Computed values

formula  method  remark  shift in threshold voltage [V]  thickness gain [Å]  per-cation energy referenced to the corresponding crystalline oxide [eV]
amorphous-SiO2/mostly crystalline HfO2 interface with an oxide layer of Ti at a dose of 10.9×10¹⁴ cations per cm²  r2SCAN  a learned potential made the glass; this method failed its lab check  -0.198  3.652  0.143
amorphous SiO2/largely crystalline HfO2 with a mixed oxide layer of 75% Zr and 25% Al  r2SCAN  a learned potential made the glass  -0.049  2.483  0.452